crystal  system  theory  remark  result
a-InGaO (In:Ga = 1:5)  O atom (bonded to 1 In and 2 Ga at 1.85 to 2.12 Å), defect-free quenched configuration #7  HSE06 on r²SCAN geometries  such values missed their lab check; a learned potential made the glass  ¹⁷O NMR quadrupolar coupling parameter C_Q 5.85 MHz
a-GaZnO (Ga:Zn = 2:1)  O atom (bonded to 2 Ga and 1 Zn; 3.27 Å from the defect) at an O vacancy (charge 0; the missing O was bonded to 2 Ga and 1 Zn; nearest metals Ga at 1.5 Å, Ga at 1.6 Å, Zn at 2.4 Å, Zn at 3.1 Å and Ga at 3.2 Å)  r²SCAN  such values missed their lab check; a learned potential made the glass  ¹⁷O NMR quadrupolar coupling parameter C_Q 4.92 MHz; electric-field-gradient (EFG) asymmetry η 0.04
amorphous In₂O₃  O atom (neighbours In at 2.01 Å (which has 5 O), In at 2.08 Å (5 O), In at 2.09 Å (5 O); 2.44 Å from the defect) at an O vacancy (charge +2; the missing O was bonded to 3 In; nearest metals In at 2.1 Å, In at 2.2 Å, In at 2.4 Å, In at 2.8 Å and In at 3.3 Å)  HSE06 on r²SCAN geometries  such values missed their lab check; a learned potential made the glass  ¹⁷O NMR quadrupolar coupling parameter C_Q 6.81 MHz; electric-field-gradient (EFG) asymmetry η 0.34
a-GaZnO (Ga:Zn = 1:2)  O atom (bonded to 4 Zn; 2.69 Å from the defect) at interstitial H (charge -1; as a hydroxyl; nearest metals Zn at 2.4 Å, Zn at 2.5 Å, Zn at 2.6 Å, Zn at 2.6 Å and Ga at 3.2 Å)  LAK on r²SCAN geometries  such values missed their lab check; a learned potential made the glass; metals trap two of the electrons, and in HSE06 such forms are almost never as stable as charge +1; includes a lasting rearrangement of the glass; the sign means little, as η is near 1  ¹⁷O NMR quadrupolar coupling parameter C_Q 2.78 MHz
amorphous In-Ga oxide (In:Ga = 1:1)  O atom (bonded to 1 In and 2 Ga at 1.81 to 2.27 Å), defect-free, quenched sample 7  HSE06 on r²SCAN geometries  such values missed their lab check; a learned potential made the glass  ¹⁷O NMR quadrupolar coupling parameter C_Q 4.06 MHz
a-InZnO (In:Zn = 2:1)  O atom (bonded to 3 In and 1 Zn at 2.00 to 2.21 Å), defect-free quenched configuration #6  r²SCAN  such values missed their lab check; a learned potential made the glass  ¹⁷O NMR quadrupolar coupling parameter C_Q 3.17 MHz; electric-field-gradient (EFG) asymmetry η 0.43
a-GaZnO (Ga:Zn = 5:1)  O atom (bonded to 2 Ga and 1 Zn at 1.82 to 2.00 Å), defect-free quenched configuration #6  r²SCAN  such values missed their lab check; a learned potential made the glass  ¹⁷O NMR quadrupolar coupling parameter C_Q 5.77 MHz; electric-field-gradient (EFG) asymmetry η 0.36
amorphous InGaZnO_x (In/Ga/Zn molar ratio 1/4/1)  O atom (bonded to 3 Ga and 1 Zn; 2.60 Å from the defect) at interstitial H (charge -1; as H on metal; nearest metals Ga at 1.6 Å, Zn at 1.8 Å, Ga at 2.8 Å, Ga at 2.9 Å and In at 3.1 Å)  r²SCAN  such values missed their lab check; a learned potential made the glass; usually not the lowest form at this charge; includes a lasting rearrangement of the glass  ¹⁷O NMR quadrupolar coupling parameter C_Q -2.44 MHz; electric-field-gradient (EFG) asymmetry η 0.83